DFT results

Within rev-vdW-DF2//r2SCAN+rVV10, CoCp(CO)2 adsorbed on fluorinated anatase TiO2(101), with 5.2 terminal F and 5.2 bridging F per nm² (coverage 0.86 per nm², intact) (remark: not checked against measurements; the gap nearly closes, so it's sensitive to the cell and method) is found to have a binding energy to the surface (negative if bound) of -0.60 eV.
W(NtBu)2(NMe2)2 adsorbed on a free monolayer of WS2 (undissociated, 0.72 molecules/nm²) was studied in HSE06-D3//r2SCAN+rVV10 (remark: not checked against measurements), where its binding energy to the surface (negative if bound) equals -1.28 eV.